Within DFT (LDA), tetragonal Ba₂MgGe₂O₇ (P4̄2₁m, No. 113) is found to have a mean electron effective mass of 0.39 electron masses.